First-principles data

CrCdSTe (P3m1), (11-20) surface, 3.8 Å film
functional: GGA-PBE
ionization energy: 4.27 eV

α-cristobalite-like CO$_2$(100) slab, 6.0 Å thick
functional: LDA
ionization energy: 8.88 eV